Relaxed structures from a DFT study of a vacancy of O at the 180° domain wall on (100) in polar orthorhombic (Pca21) HfO2

They can include metastable forms and reference structures, such as a clean host or a free molecule. Learned potentials proposed many of the starting structures, and made any amorphous part.

The defect with the wall at one place (Hf64O127, charge +1, net moment 1 μB), relaxed in r2SCAN+rVV10:
191
Lattice="5.0433 5.0175 0 -5.0433 5.0175 0 0.0001 -0.3324 41.897" pbc="T T T"
O -1.264 3.902 0.112
O 3.78 3.902 0.112
O -3.827 6.087 0.494
O 1.217 6.087 0.493
Hf -0.202 2.418 1.145
Hf -0.202 7.435 1.145
Hf -2.683 4.734 1.482
Hf 2.361 4.734 1.482
O -1.018 5.822 2.089
O 4.025 5.822 2.089
O 1.084 3.366 2.492
O 1.084 8.384 2.492
O -1.448 3.394 2.725
O -1.448 8.411 2.725
O -3.472 5.745 3.197
O 1.571 5.745 3.197
Hf -0.195 4.744 3.765
Hf -0.196 9.761 3.765
Hf 2.335 2.381 4.096
Hf 2.336 7.398 4.096
O -0.917 1.39 4.655
O -0.917 6.407 4.655
O 1.072 3.744 5.13
O 1.072 8.761 5.13
O -1.448 3.747 5.338
O 3.595 3.748 5.338
O -3.424 6.402 5.84
O 1.618 6.401 5.84
Hf -0.194 2.375 6.383
Hf -0.194 7.393 6.383
Hf -2.713 4.714 6.713
Hf 2.33 4.714 6.713
O -0.898 5.698 7.256
O 4.145 5.698 7.256
O 1.077 3.339 7.761
O 1.077 8.357 7.761
O -1.448 3.337 7.959
O -1.448 8.355 7.958
O -3.425 5.69 8.466
O 1.618 5.69 8.465
Hf -0.189 4.694 8.998
Hf -0.189 9.711 8.997
Hf 2.328 2.36 9.33
Hf 2.328 7.377 9.33
O -0.913 1.351 9.882
O -0.913 6.369 9.882
O 1.066 3.708 10.382
O 1.066 8.726 10.382
O -1.451 3.706 10.593
O 3.592 3.706 10.593
O -3.44 6.362 11.066
O 1.603 6.362 11.065
Hf -0.196 2.321 11.617
Hf -0.196 7.338 11.617
Hf -2.729 4.686 11.947
Hf 2.315 4.686 11.947
O -0.959 5.683 12.534
O 4.085 5.683 12.533
O 1.069 3.315 12.991
O 1.069 8.333 12.991
O -1.45 3.292 13.229
O -1.449 8.309 13.229
O -3.553 5.731 13.632
O 1.49 5.731 13.632
Hf -0.169 4.641 14.234
Hf -0.169 9.659 14.235
Hf 2.318 2.314 14.563
Hf 2.317 7.331 14.563
O -1.327 5.965 15.243
O 3.715 5.965 15.243
O -3.81 3.768 15.605
O 1.233 3.768 15.604
O -1.267 3.499 15.844
O -1.266 8.517 15.845
O 1.297 1.31 16.223
O 1.296 6.327 16.223
Hf -2.353 4.959 16.847
Hf 2.69 4.959 16.847
Hf 0.129 2.634 17.177
Hf 0.129 7.65 17.177
O -1.52 1.532 17.832
O -1.519 6.548 17.833
O -3.628 3.972 18.223
O 1.414 3.973 18.22
O -1.105 3.96 18.457
O 3.937 3.957 18.457
O 0.92 1.587 18.933
O 0.919 6.609 18.936
Hf -2.349 2.578 19.463
Hf 2.692 2.579 19.461
Hf -4.881 4.939 19.793
Hf 0.161 4.947 19.797
O -1.64 5.928 20.397
O 3.407 5.924 20.393
O -3.624 3.563 20.866
O 1.418 3.568 20.851
O -1.101 3.552 21.055
O -1.095 8.564 21.068
O 0.873 0.884 21.583
O 0.865 5.911 21.601
Hf -2.362 4.912 22.077
Hf 2.685 4.911 22.082
Hf 0.156 2.569 22.399
Hf 0.157 7.605 22.429
O -1.659 1.578 22.988
O -1.649 6.595 23.008
O -3.623 3.929 23.513
O 1.415 3.918 23.468
O -1.113 3.928 23.649
O 3.935 3.943 23.681
O 0.851 1.601 24.219
O 0.861 6.592 24.273
Hf -2.351 2.532 24.721
Hf 2.679 2.574 24.711
Hf -4.863 4.893 25.045
Hf 0.118 4.864 24.961
O -1.617 5.895 25.599
O 3.377 5.864 25.608
O -3.611 3.49 26.148
O 1.429 3.691 26.115
O -1.078 3.52 26.259
O -1.077 8.526 26.279
O 0.913 0.875 26.789
Hf -2.317 4.887 27.337
Hf 2.784 4.85 27.367
Hf 0.194 2.561 27.666
Hf 0.195 7.624 27.705
O -1.621 1.568 28.17
O -1.596 6.577 28.187
O -3.58 3.927 28.739
O 1.474 3.914 28.703
O -1.057 3.903 28.879
O 4.007 3.899 28.875
O 0.932 6.517 29.302
O 0.893 1.562 29.407
Hf -2.304 2.528 29.953
Hf 2.721 2.513 29.966
Hf -4.823 4.88 30.319
Hf 0.21 4.856 30.293
O -1.619 5.835 30.789
O 3.423 5.834 30.782
O -3.58 3.467 31.322
O 1.462 3.479 31.325
O -1.05 3.485 31.492
O -1.054 8.505 31.491
O 0.917 0.817 32.024
O 0.911 5.846 31.991
Hf -2.31 4.83 32.581
Hf 2.725 4.838 32.572
Hf 0.204 2.506 32.919
Hf 0.203 7.522 32.914
O -1.617 1.517 33.403
O -1.616 6.531 33.406
O -3.58 3.87 33.939
O 1.462 3.873 33.937
O -1.062 3.858 34.12
O 3.98 3.859 34.117
O 0.903 1.507 34.632
O 0.905 6.519 34.623
Hf -2.319 2.487 35.195
Hf 2.726 2.489 35.194
Hf -4.839 4.824 35.526
Hf 0.205 4.825 35.528
O -1.612 5.811 36.035
O 3.43 5.809 36.035
O -3.584 3.445 36.551
O 1.46 3.447 36.552
O -1.06 3.458 36.753
O -1.059 8.476 36.752
O 0.926 0.792 37.225
O 0.928 5.812 37.224
Hf -2.326 4.816 37.813
Hf 2.718 4.816 37.813
Hf 0.205 2.452 38.145
Hf 0.205 7.471 38.145
O -1.564 1.458 38.678
O -1.564 6.475 38.678
O -3.586 3.809 39.163
O 1.457 3.81 39.163
O -1.074 3.831 39.392
O 3.97 3.832 39.392
O 1.03 1.376 39.788
O 1.029 6.393 39.788
Hf -2.353 2.47 40.425
Hf 2.691 2.47 40.426
Hf -4.832 4.784 40.764
Hf 0.211 4.784 40.763
O -1.205 1.116 41.383
O -1.205 6.133 41.383
O 1.276 3.297 41.774
O 1.276 8.315 41.774

The defect with the wall at one place (Hf64O127, charge +1, net moment 1 μB), relaxed in r2SCAN+rVV10:
191
Lattice="5.0433 5.0175 0 -5.0433 5.0175 0 0.0001 -0.3324 41.897" pbc="T T T"
O -1.266 3.885 0.124
O 3.777 3.886 0.124
O -3.828 6.078 0.496
O 1.215 6.078 0.496
Hf -0.18 2.428 1.136
Hf -0.179 7.446 1.136
Hf -2.662 4.755 1.464
Hf 2.381 4.754 1.465
O -1.011 5.853 2.107
O 4.032 5.853 2.107
O 1.097 3.412 2.499
O 1.097 8.43 2.499
O -1.426 3.429 2.736
O -1.426 8.447 2.736
O -3.452 5.797 3.207
O 1.591 5.797 3.207
Hf -0.181 4.806 3.751
Hf -0.181 9.824 3.751
Hf 2.351 2.44 4.083
Hf 2.351 7.458 4.082
O -0.892 1.461 4.669
O -0.892 6.479 4.668
O 1.095 3.822 5.139
O 1.095 8.839 5.137
O -1.43 3.833 5.34
O 3.613 3.833 5.341
O -3.403 6.493 5.859
O 1.641 6.493 5.859
Hf -0.17 2.476 6.367
Hf -0.169 7.493 6.367
Hf -2.687 4.806 6.701
Hf 2.355 4.806 6.701
O -0.873 5.804 7.263
O 4.169 5.805 7.263
O 1.094 3.458 7.776
O 1.095 8.475 7.772
O -1.425 3.446 7.956
O -1.424 8.466 7.957
O -3.383 5.81 8.49
O 1.66 5.806 8.493
Hf -0.17 4.834 8.98
Hf 4.876 4.833 8.978
Hf 2.351 2.5 9.317
Hf 2.353 7.51 9.321
O -0.858 1.513 9.882
O -0.862 6.534 9.877
O -3.947 3.866 10.388
O 1.095 3.872 10.405
O -1.426 3.877 10.563
O 3.611 3.882 10.576
O 1.669 6.543 11.131
O -3.383 6.553 11.114
Hf -0.164 2.51 11.59
Hf -0.167 7.529 11.595
Hf 2.356 4.835 11.949
Hf -2.686 4.854 11.918
O -0.869 0.823 12.515
O -0.858 5.839 12.494
O 1.091 3.488 13.037
O 1.098 8.519 12.991
O -1.417 3.492 13.159
O -1.422 8.496 13.193
O -3.371 5.814 13.74
O 1.659 5.842 13.791
Hf 4.881 4.846 14.225
Hf -0.176 4.888 14.236
Hf -2.645 2.557 14.477
Hf 2.335 2.529 14.561
O -0.905 1.528 15.111
O -0.858 6.576 15.121
O 1.088 8.749 15.632
O 1.083 3.934 15.668
O -1.449 3.901 15.773
O 3.593 3.912 15.794
O 1.605 1.53 16.306
Hf -0.21 2.534 16.852
Hf -0.265 7.589 16.883
Hf 2.322 4.813 17.221
Hf -2.72 4.861 17.181
O -0.929 0.844 17.703
O -0.905 5.853 17.686
O 1.045 8.523 18.217
O 1.056 3.492 18.256
O -1.467 3.519 18.396
O 3.556 3.523 18.392
O 1.585 5.922 18.815
O -3.42 5.859 18.921
Hf -0.22 4.893 19.469
Hf 4.841 4.909 19.482
Hf 2.298 2.538 19.835
Hf -2.735 2.563 19.808
O -0.91 1.582 20.308
O -0.908 6.601 20.301
O -3.985 3.94 20.838
O 1.058 3.952 20.836
O -1.472 3.933 21.014
O 3.576 3.93 21.012
O 1.594 1.581 21.534
O 1.602 6.588 21.499
Hf -0.212 2.592 22.101
Hf -0.204 7.601 22.092
Hf -2.728 4.913 22.434
Hf 2.316 4.913 22.428
O -0.92 0.9 22.933
O -0.919 5.914 22.93
O 1.058 8.57 23.448
O 1.056 3.556 23.451
O -1.462 3.571 23.653
O 3.582 3.57 23.65
O -3.447 5.928 24.124
O 1.593 5.934 24.114
Hf 4.84 4.949 24.715
Hf -0.202 4.951 24.716
Hf -2.733 2.582 25.049
Hf 2.311 2.582 25.047
O -0.959 1.594 25.582
O -0.958 6.614 25.582
O -3.976 3.962 26.055
O 1.068 3.963 26.055
O -1.452 3.978 26.291
O 3.591 3.978 26.291
O 1.485 1.537 26.684
O 1.483 6.552 26.682
Hf -0.164 2.64 27.333
Hf -0.164 7.658 27.333
Hf -2.724 4.964 27.664
Hf 2.32 4.964 27.664
O -1.329 1.314 28.29
O -1.329 6.331 28.291
O 1.236 3.502 28.67
O 1.237 8.52 28.669
O -1.262 3.773 28.91
O 3.781 3.773 28.91
O -3.743 5.967 29.275
O 1.3 5.967 29.274
Hf -2.344 2.316 29.949
Hf -2.344 7.333 29.949
Hf -4.9 4.641 30.278
Hf 0.143 4.641 30.278
O -1.511 5.736 30.884
O 3.532 5.736 30.884
O 1.426 3.294 31.285
O 1.426 8.312 31.285
O -1.093 3.319 31.527
O -1.093 8.336 31.527
O -4.104 5.686 31.98
O 0.939 5.686 31.98
Hf -2.336 4.691 32.566
Hf 2.707 4.691 32.566
Hf 0.176 2.322 32.895
Hf 0.176 7.339 32.895
O -1.616 1.342 33.454
O -1.616 6.359 33.454
O -3.611 3.707 33.919
O 1.433 3.707 33.919
O -1.085 3.709 34.14
O 3.958 3.708 34.14
O 0.905 1.35 34.626
O 0.905 6.367 34.626
Hf -2.344 2.362 35.186
Hf -2.344 7.38 35.186
Hf -4.865 4.693 35.512
Hf 0.179 4.693 35.512
O -1.615 5.705 36.062
O 3.428 5.705 36.062
O -3.604 3.346 36.551
O 1.439 3.346 36.551
O -1.086 3.349 36.772
O -1.086 8.367 36.772
O 0.911 0.697 37.233
O 0.911 5.714 37.233
Hf -2.34 4.734 37.804
Hf 2.704 4.734 37.803
Hf 0.192 2.365 38.132
Hf 0.192 7.383 38.132
O -1.574 1.369 38.708
O -1.574 6.387 38.708
O -3.605 3.736 39.163
O 1.438 3.737 39.163
O -1.086 3.76 39.407
O 3.957 3.76 39.407
O 1.023 1.318 39.801
O 1.023 6.335 39.801
Hf -2.367 2.413 40.421
Hf 2.677 2.413 40.421
Hf -4.852 4.74 40.748
Hf 0.191 4.74 40.748
O -1.204 1.09 41.415
O -1.204 6.108 41.415
O 1.277 3.286 41.779
O 1.277 8.303 41.779

The defect with the wall at one place (Hf64O127, charge +1, net moment 1 μB), relaxed in r2SCAN+rVV10:
191
Lattice="5.0433 5.0175 0 -5.0433 5.0175 0 0.0001 -0.3324 41.897" pbc="T T T"
O -1.272 3.9 0.116
O 3.772 3.9 0.116
O -3.833 6.084 0.501
O 1.21 6.084 0.501
Hf -0.207 2.415 1.139
Hf -0.207 7.432 1.139
Hf -2.687 4.731 1.476
Hf 2.356 4.731 1.476
O -1.026 5.822 2.097
O 4.018 5.822 2.098
O 1.078 3.365 2.496
O 1.078 8.383 2.496
O -1.453 3.391 2.729
O -1.453 8.409 2.729
O -3.477 5.742 3.205
O 1.566 5.742 3.205
Hf -0.2 4.744 3.759
Hf -0.2 9.761 3.759
Hf 2.33 2.38 4.089
Hf 2.33 7.398 4.09
O -0.924 1.386 4.663
O -0.924 6.404 4.663
O 1.066 3.741 5.134
O 1.066 8.759 5.134
O -1.453 3.747 5.343
O 3.59 3.747 5.343
O -3.429 6.401 5.848
O 1.614 6.401 5.848
Hf -0.199 2.373 6.378
Hf -0.199 7.391 6.378
Hf -2.718 4.712 6.707
Hf 2.325 4.712 6.707
O -0.904 5.698 7.264
O 4.14 5.698 7.264
O 1.071 3.338 7.766
O 1.071 8.356 7.766
O -1.453 3.334 7.963
O -1.453 8.352 7.964
O -3.43 5.687 8.474
O 1.614 5.687 8.474
Hf -0.194 4.694 8.992
Hf -0.195 9.711 8.992
Hf 2.321 2.36 9.324
Hf 2.321 7.378 9.324
O -0.92 1.348 9.889
O -0.919 6.367 9.89
O 1.06 3.707 10.386
O 1.059 8.724 10.388
O -1.457 3.707 10.597
O 3.586 3.706 10.598
O -3.445 6.361 11.073
O 1.599 6.364 11.075
Hf -0.201 2.319 11.61
Hf -0.201 7.337 11.611
Hf -2.736 4.683 11.941
Hf 2.309 4.686 11.941
O -0.966 5.685 12.542
O 4.081 5.683 12.542
O 1.064 3.315 12.991
O 1.063 8.332 12.999
O -1.457 3.288 13.23
O -1.453 8.31 13.232
O -3.556 5.728 13.64
O 1.487 5.73 13.645
Hf -0.175 4.639 14.226
Hf -0.173 9.66 14.23
Hf 2.318 2.314 14.552
Hf 2.31 7.333 14.562
O -1.328 5.964 15.253
O 3.716 5.968 15.253
O -3.814 3.771 15.616
O 1.231 3.764 15.596
O -1.272 3.497 15.838
O -1.265 8.513 15.851
O 1.302 1.307 16.225
O 1.293 6.334 16.251
Hf -2.357 4.958 16.837
Hf 2.689 4.958 16.843
Hf 0.122 2.618 17.155
Hf 0.122 7.661 17.188
O -1.52 1.523 17.842
O -1.514 6.543 17.858
O -3.637 3.982 18.24
O 1.4 3.967 18.194
O -1.122 3.946 18.429
O 3.926 3.96 18.466
O 0.918 1.615 18.947
O 0.921 6.609 18.999
Hf -2.345 2.559 19.487
Hf 2.687 2.601 19.48
Hf 0.111 4.919 19.715
Hf -4.869 4.948 19.803
O 3.404 5.921 20.406
O -1.575 5.96 20.407
O -3.617 3.539 20.893
O 1.428 3.744 20.858
O -1.08 3.565 21.031
O -1.081 8.575 21.056
O 0.933 0.933 21.536
Hf -2.316 4.926 22.108
Hf 2.777 4.891 22.138
Hf 0.19 2.6 22.429
Hf 0.19 7.662 22.466
O -1.612 1.603 22.947
O -1.592 6.612 22.967
O 1.465 3.947 23.463
O -3.588 3.962 23.497
O -1.063 3.942 23.648
O 4 3.937 23.645
O 0.934 6.552 24.065
O 0.893 1.595 24.169
Hf 2.719 2.549 24.734
Hf -2.307 2.565 24.721
Hf -4.828 4.92 25.085
Hf 0.205 4.895 25.06
O -1.622 5.872 25.558
O 3.419 5.87 25.55
O -3.585 3.507 26.087
O 1.457 3.519 26.091
O -1.054 3.52 26.257
O -1.059 8.541 26.256
O 0.91 0.855 26.792
O 0.905 5.885 26.758
Hf -2.314 4.867 27.347
Hf 2.722 4.874 27.339
Hf 0.198 2.545 27.686
Hf 0.197 7.562 27.68
O -1.628 1.559 28.165
O -1.626 6.573 28.168
O -3.584 3.907 28.708
O 1.458 3.911 28.706
O -1.064 3.899 28.879
O 3.978 3.901 28.876
O 0.889 1.547 29.405
O 0.891 6.559 29.396
Hf -2.323 2.523 29.956
Hf 2.722 2.525 29.956
Hf -4.846 4.862 30.295
Hf 0.198 4.863 30.297
O -1.635 5.834 30.787
O 3.407 5.833 30.786
O -3.591 3.476 31.322
O 1.453 3.477 31.323
O -1.065 3.483 31.497
O -1.064 8.501 31.496
O 0.893 0.812 32.022
O 0.895 5.831 32.021
Hf -2.329 4.835 32.57
Hf 2.715 4.835 32.571
Hf 0.192 2.502 32.909
Hf 0.192 7.52 32.91
O -1.63 1.515 33.409
O -1.63 6.532 33.408
O -3.591 3.866 33.941
O 1.452 3.866 33.94
O -1.073 3.858 34.122
O 3.97 3.858 34.122
O 0.893 1.504 34.635
O 0.892 6.521 34.635
Hf -2.329 2.486 35.188
Hf 2.714 2.486 35.188
Hf -4.848 4.821 35.52
Hf 0.195 4.822 35.52
O -1.622 5.809 36.04
O 3.421 5.809 36.04
O -3.593 3.446 36.554
O 1.45 3.446 36.554
O -1.069 3.454 36.757
O -1.069 8.472 36.757
O 0.917 0.789 37.231
O 0.918 5.807 37.231
Hf -2.334 4.815 37.806
Hf 2.709 4.815 37.806
Hf 0.197 2.451 38.138
Hf 0.197 7.469 38.138
O -1.571 1.454 38.685
O -1.571 6.472 38.685
O -3.594 3.805 39.166
O 1.45 3.805 39.166
O -1.082 3.83 39.397
O 3.962 3.83 39.396
O 1.021 1.374 39.795
O 1.021 6.391 39.795
Hf -2.36 2.465 40.42
Hf 2.684 2.465 40.42
Hf -4.84 4.781 40.757
Hf 0.203 4.781 40.757
O -1.214 1.111 41.391
O -1.213 6.129 41.391
O 1.269 3.296 41.777
O 1.269 8.313 41.777

The defect with the wall at one place (Hf64O127, charge +1, net moment 1 μB), relaxed in r2SCAN+rVV10:
191
Lattice="5.0433 5.0175 0 -5.0433 5.0175 0 0.0001 -0.3324 41.897" pbc="T T T"
O -1.272 3.899 0.115
O 3.771 3.899 0.115
O -3.833 6.085 0.496
O 1.211 6.085 0.496
Hf -0.2 2.421 1.137
Hf -0.2 7.439 1.137
Hf -2.679 4.74 1.473
Hf 2.364 4.74 1.473
O -1.016 5.829 2.099
O 4.027 5.829 2.099
O 1.089 3.375 2.494
O 1.089 8.392 2.494
O -1.44 3.401 2.728
O -1.44 8.418 2.728
O -3.462 5.754 3.205
O 1.581 5.754 3.205
Hf -0.185 4.754 3.756
Hf -0.185 9.772 3.756
Hf 2.35 2.39 4.089
Hf 2.35 7.408 4.089
O -0.899 1.402 4.663
O -0.899 6.42 4.663
O 1.09 3.756 5.135
O 1.09 8.773 5.134
O -1.43 3.763 5.339
O 3.613 3.763 5.34
O -3.4 6.418 5.853
O 1.643 6.418 5.853
Hf -0.171 2.393 6.375
Hf -0.17 7.41 6.376
Hf -2.687 4.728 6.708
Hf 2.356 4.728 6.708
O -0.865 5.711 7.261
O 4.178 5.711 7.261
O 1.103 3.357 7.771
O 1.103 8.375 7.769
O -1.421 3.351 7.955
O -1.42 8.369 7.957
O -3.381 5.704 8.485
O 1.662 5.703 8.485
Hf -0.158 4.715 8.988
Hf -0.157 9.733 8.988
Hf 2.365 2.381 9.328
Hf 2.365 7.399 9.326
O -0.856 1.389 9.877
O -0.856 6.406 9.877
O 1.106 3.738 10.398
O 1.106 8.754 10.394
O -1.412 3.743 10.575
O 3.631 3.742 10.579
O -3.369 6.404 11.108
O 1.674 6.403 11.108
Hf -0.153 2.363 11.604
Hf -0.151 7.38 11.603
Hf -2.674 4.702 11.942
Hf 2.368 4.702 11.944
O -0.848 5.685 12.501
O 4.196 5.685 12.502
O 1.115 3.327 13.02
O 1.116 8.347 13.009
O -1.407 3.32 13.196
O -1.406 8.343 13.205
O -3.369 5.678 13.727
O 1.671 5.673 13.728
Hf -0.147 4.687 14.222
Hf -0.14 9.703 14.22
Hf 2.376 2.36 14.56
Hf 2.373 7.368 14.556
O -0.861 1.34 15.139
O -0.858 6.368 15.134
O 1.118 3.712 15.645
O 1.115 8.713 15.614
O -1.399 3.712 15.813
O 3.643 3.71 15.854
O -3.393 6.369 16.325
O 1.678 6.361 16.347
Hf -0.141 2.328 16.828
Hf -0.137 7.338 16.855
Hf -2.678 4.691 17.152
Hf 2.381 4.67 17.203
O -0.906 5.693 17.791
O 4.149 5.708 17.839
O 1.124 8.358 18.202
O 1.137 3.289 18.263
O -1.381 3.303 18.407
O -1.378 8.32 18.498
O -3.404 5.662 18.929
O 1.515 5.727 18.928
Hf -0.135 4.645 19.469
Hf -0.092 9.665 19.522
Hf 2.443 7.333 19.684
Hf 2.399 2.312 19.821
O 3.669 5.926 20.496
O -1.123 6.05 20.581
O 1.224 8.49 20.84
O 1.262 3.757 20.87
O -1.251 3.515 21.012
O -1.254 8.543 21.092
O 1.257 1.19 21.377
Hf -2.367 4.882 22.113
Hf 2.687 4.885 22.143
Hf 0.123 2.563 22.406
Hf 0.07 7.54 22.406
O -1.591 1.526 22.984
O -1.607 6.5 23.045
O -3.664 3.902 23.409
O 1.396 3.892 23.451
O -1.125 3.897 23.646
O 3.928 3.865 23.652
O 0.908 6.489 24.035
O 0.867 1.517 24.105
Hf -2.375 2.521 24.704
Hf 2.656 2.509 24.737
Hf -4.9 4.875 25.051
Hf 0.142 4.864 25.055
O -1.662 5.845 25.579
O 3.369 5.842 25.55
O -3.652 3.483 26.05
O 1.388 3.487 26.079
O -1.122 3.484 26.253
O -1.124 8.51 26.262
O 0.86 5.861 26.744
O 0.857 0.831 26.76
Hf -2.376 4.838 27.336
Hf 2.666 4.845 27.335
Hf 0.14 2.51 27.675
Hf 0.136 7.528 27.671
O -1.677 1.523 28.164
O -1.677 6.537 28.169
O -3.644 3.871 28.691
O 1.401 3.877 28.696
O -1.12 3.868 28.875
O 3.922 3.869 28.877
O 0.843 1.512 29.392
O 0.843 6.527 29.387
Hf -2.375 2.494 29.95
Hf 2.67 2.496 29.951
Hf -4.897 4.834 30.289
Hf 0.147 4.834 30.29
O -1.68 5.81 30.785
O 3.363 5.81 30.783
O -3.637 3.454 31.315
O 1.407 3.453 31.318
O -1.112 3.458 31.495
O -1.111 8.477 31.496
O 0.85 0.789 32.015
O 0.851 5.808 32.014
Hf -2.371 4.815 32.566
Hf 2.673 4.815 32.566
Hf 0.152 2.481 32.905
Hf 0.152 7.498 32.905
O -1.667 1.493 33.406
O -1.667 6.51 33.407
O -3.628 3.845 33.937
O 1.415 3.846 33.937
O -1.109 3.839 34.122
O 3.934 3.839 34.122
O 0.86 1.485 34.631
O 0.86 6.502 34.631
Hf -2.361 2.468 35.185
Hf 2.682 2.468 35.185
Hf -4.878 4.804 35.517
Hf 0.165 4.804 35.517
O -1.649 5.796 36.039
O 3.395 5.796 36.039
O -3.618 3.433 36.553
O 1.425 3.433 36.553
O -1.095 3.441 36.758
O -1.095 8.458 36.758
O 0.894 0.777 37.228
O 0.894 5.794 37.228
Hf -2.355 4.806 37.804
Hf 2.688 4.806 37.804
Hf 0.18 2.442 38.137
Hf 0.18 7.46 38.137
O -1.586 1.442 38.686
O -1.587 6.46 38.686
O -3.608 3.796 39.164
O 1.435 3.796 39.164
O -1.095 3.821 39.398
O 3.949 3.821 39.398
O 1.01 1.368 39.793
O 1.01 6.385 39.793
Hf -2.37 2.457 40.42
Hf 2.674 2.457 40.42
Hf -4.849 4.775 40.755
Hf 0.194 4.775 40.755
O -1.216 1.112 41.395
O -1.216 6.129 41.395
O 1.267 3.297 41.777
O 1.267 8.314 41.777

The defect with the wall at one place (Hf64O127, charge +1, net moment 1 μB), relaxed in r2SCAN+rVV10:
191
Lattice="5.0433 5.0175 0 -5.0433 5.0175 0 0.0001 -0.3324 41.897" pbc="T T T"
O -1.275 3.879 0.12
O 3.768 3.879 0.12
O -3.836 6.073 0.487
O 1.208 6.073 0.487
Hf -0.186 2.425 1.143
Hf -0.186 7.442 1.143
Hf -2.669 4.752 1.471
Hf 2.374 4.752 1.471
O -1.014 5.846 2.101
O 4.029 5.846 2.101
O 1.094 3.406 2.495
O 1.094 8.424 2.495
O -1.43 3.426 2.733
O -1.43 8.444 2.733
O -3.455 5.794 3.199
O 1.588 5.794 3.199
Hf -0.182 4.799 3.759
Hf -0.181 9.817 3.759
Hf 2.353 2.433 4.09
Hf 2.353 7.451 4.09
O -0.89 1.457 4.664
O -0.89 6.475 4.664
O 1.099 3.818 5.134
O 1.099 8.835 5.133
O -1.426 3.825 5.34
O 3.617 3.826 5.34
O -3.399 6.486 5.854
O 1.645 6.486 5.854
Hf -0.162 2.473 6.376
Hf -0.162 7.491 6.376
Hf -2.678 4.803 6.709
Hf 2.365 4.803 6.71
O -0.864 5.8 7.261
O 4.179 5.8 7.261
O 1.106 3.452 7.772
O 1.106 8.47 7.771
O -1.412 3.446 7.957
O -1.412 8.464 7.957
O -3.372 5.806 8.485
O 1.672 5.806 8.486
Hf -0.154 4.829 8.989
Hf 4.889 4.829 8.989
Hf 2.369 2.489 9.329
Hf 2.369 7.507 9.328
O -0.844 1.512 9.877
O -0.844 6.529 9.877
O -3.928 3.866 10.395
O 1.115 3.867 10.397
O -1.409 3.872 10.572
O 3.634 3.872 10.574
O -3.365 6.541 11.111
O 1.679 6.54 11.111
Hf -0.145 2.511 11.604
Hf -0.144 7.528 11.604
Hf -2.666 4.841 11.943
Hf 2.377 4.842 11.943
O -0.843 0.819 12.495
O -0.841 5.836 12.496
O 1.116 3.489 13.021
O 1.117 8.506 13.015
O -1.401 3.481 13.194
O -1.4 8.503 13.197
O -3.355 5.843 13.73
O 1.689 5.838 13.734
Hf -0.142 4.867 14.221
Hf 4.904 4.867 14.217
Hf 2.378 2.535 14.558
Hf 2.38 7.542 14.56
O -0.833 1.544 15.124
O -0.836 6.566 15.121
O -3.917 3.899 15.623
O 1.126 3.909 15.646
O -1.394 3.908 15.806
O 3.642 3.913 15.829
O 1.68 1.567 16.342
O 1.693 6.575 16.37
Hf -0.132 2.545 16.832
Hf -0.134 7.567 16.841
Hf -2.659 4.891 17.151
Hf 2.388 4.871 17.196
O -0.851 0.87 17.771
O -0.843 5.891 17.753
O 1.128 8.565 18.218
O 1.127 3.522 18.274
O -1.385 3.537 18.413
O 3.66 3.528 18.471
O -3.349 5.865 18.941
O 1.657 5.892 19.016
Hf -0.148 4.928 19.479
Hf 4.924 4.905 19.489
Hf -2.625 2.589 19.71
Hf 2.369 2.55 19.808
O -0.953 1.539 20.379
O -0.87 6.571 20.429
O 1.114 8.76 20.848
O 1.115 3.942 20.887
O -1.416 3.949 21.053
O 3.639 3.941 21.095
O 1.459 1.449 21.428
Hf -0.171 2.573 22.096
Hf -0.196 7.603 22.159
Hf 2.312 4.85 22.45
Hf -2.731 4.897 22.421
O -1.456 1.311 22.997
O -1.407 6.297 23.077
O 1.217 8.48 23.444
O 1.221 3.441 23.469
O -1.284 3.72 23.67
O 3.746 3.728 23.673
O 1.187 5.954 23.91
O -3.831 5.931 24.01
Hf -2.396 2.271 24.704
Hf -2.403 7.269 24.735
Hf 0.105 4.598 25.045
Hf 0.113 9.615 25.065
O -1.577 5.662 25.634
O 3.452 5.663 25.594
O 1.378 3.25 26.062
O 1.384 8.262 26.052
O -1.133 3.26 26.268
O -1.138 8.28 26.28
O -4.159 5.641 26.732
O 0.898 5.655 26.7
Hf -2.373 4.632 27.34
Hf 2.665 4.64 27.334
Hf 0.136 2.284 27.673
Hf 0.135 7.297 27.672
O -1.666 6.317 28.195
O 3.375 6.323 28.185
O -3.651 3.666 28.684
O 1.394 3.673 28.683
O -1.121 3.663 28.882
O -1.121 8.682 28.883
O 0.854 1.31 29.386
O 0.857 6.321 29.378
Hf -2.38 2.315 29.955
Hf -2.379 7.334 29.956
Hf -4.905 4.648 30.29
Hf 0.139 4.647 30.293
O -1.674 5.64 30.794
O 3.368 5.639 30.791
O 1.401 3.288 31.317
O 1.401 8.305 31.315
O -1.122 3.292 31.502
O -1.121 8.311 31.503
O 0.844 0.632 32.014
O 0.845 5.652 32.012
Hf -2.374 4.67 32.57
Hf 2.67 4.67 32.571
Hf 0.148 2.328 32.908
Hf 0.148 7.346 32.908
O -1.675 6.368 33.413
O 3.368 6.368 33.413
O -3.638 3.71 33.936
O 1.405 3.711 33.936
O -1.113 3.705 34.125
O 3.93 3.705 34.126
O 0.86 1.356 34.633
O 0.86 6.373 34.633
Hf -2.372 2.355 35.189
Hf -2.372 7.372 35.189
Hf -4.888 4.685 35.522
Hf 0.155 4.685 35.522
O -1.65 5.69 36.043
O 3.393 5.69 36.042
O -3.625 3.333 36.555
O 1.419 3.333 36.555
O -1.107 3.341 36.763
O -1.107 8.358 36.763
O 0.883 0.684 37.23
O 0.884 5.702 37.23
Hf -2.36 4.725 37.809
Hf 2.683 4.725 37.809
Hf 0.174 2.358 38.14
Hf 0.174 7.376 38.14
O -1.595 1.364 38.696
O -1.595 6.381 38.696
O -3.621 3.732 39.163
O 1.422 3.732 39.163
O -1.101 3.752 39.401
O 3.942 3.752 39.401
O 1.007 1.311 39.794
O 1.007 6.329 39.794
Hf -2.382 2.406 40.427
Hf 2.661 2.406 40.427
Hf -4.865 4.734 40.756
Hf 0.178 4.734 40.755
O -1.214 1.086 41.408
O -1.214 6.103 41.408
O 1.268 3.279 41.776
O 1.268 8.297 41.776
